First-principles data

Compound  Symmetry  Case  experiment  Method  Result
orthorhombic calcium hafnium nitride CaHf3N4  Cmmm, #65  -  -  DFT-r2SCAN  calculated density 10.84 g cm⁻³; formation energy with respect to competing phases 25 meV per atom; cohesion energy 6.89 eV/atom; total DOS at the Fermi energy 0.20 per eV per atom
cubic bismuth platinum selenide BiPtSe  P213, #198  -  -  DFT-PBEsol  calculated density 11.99 g cm⁻³; total DOS at the Fermi energy 0.46 per eV per atom
trigonal bismuth nickel palladium telluride Bi2NiPd4Te4  P3m1, #156  -  -  DFT-r2SCAN  calculated density 9.47 g cm⁻³; formation energy with respect to competing phases 46 meV per atom; cohesion energy 3.44 eV/atom; total DOS at the Fermi energy 0.46 per eV per atom
cubic barium oxide Ba2O  Pa-3, #205  -  -  DFT-r2SCAN  calculated density 5.80 g cm⁻³; formation energy with respect to competing phases 421 meV per atom; cohesion energy 3.74 eV/atom
orthorhombic Pt2CuGa intermetallic  Cmcm, #63  spin polarization neglected  -  DFT-r2SCAN  calculated density 15.61 g cm⁻³; cohesion energy 5.03 eV/atom; total DOS at the Fermi energy 0.241 per eV per atom
trigonal zirconium cadmium lead boride Zr5Cd4PbB8  P3m1, #156  -  -  DFT-r2SCAN  calculated density 7.54 g cm⁻³; cohesion energy 5.43 eV/atom; total DOS at the Fermi energy 0.259 per eV per atom
tetragonal BaCu3GeO  I4/mmm, #139  -  -  r2SCAN+rVV10  calculated density 7.19 g cm⁻³; formation energy with respect to competing phases 111 meV per atom; cohesion energy 4.46 eV/atom; total DOS at the Fermi energy 0.22 per eV per atom
marcasite lithium superoxide  -  -  -  r2SCAN+rVV10  calculated density 2.46 g cm⁻³; formation energy with respect to competing phases 30 meV per atom; cohesion energy 3.48 eV/atom
Rb2B3C22  Cmmm  -  -  DFT-r2SCAN  calculated density 1.95 g cm⁻³; formation energy with respect to competing phases 28 meV per atom; cohesion energy 7.01 eV/atom; total DOS at the Fermi energy 0.01 per eV per atom
rock salt hafnium monocarbide  -  spin polarization neglected  HfC (NaCl type, Fm-3m): cohesive energy 8.225 eV per atom; HfC (rocksalt, Fm-3m): density 12.3 g/cm³ (298 K)  DFT-r2SCAN  calculated density 12.66 g cm⁻³; cohesion energy 8.07 eV/atom; total DOS at the Fermi energy 0.115 per eV per atom
monoclinic Cu2ZnSiSe2S2  C2, #5  -  -  DFT-r2SCAN  calculated density 4.73 g cm⁻³; formation energy with respect to competing phases 10 meV per atom; cohesion energy 3.69 eV/atom
PbHgS2  R-3m  -  -  r2SCAN+rVV10  calculated density 8.42 g cm⁻³; formation energy with respect to competing phases 85 meV per atom; cohesion energy 2.87 eV/atom